First-principles data

## Cd4S3Te (space group Pm), neutral S-on-Te antisite, 32-atom cell, from the pure elements
AM05 results
remark: doubtful: it includes the strain energy of another functional's geometry
E_form: -0.7 eV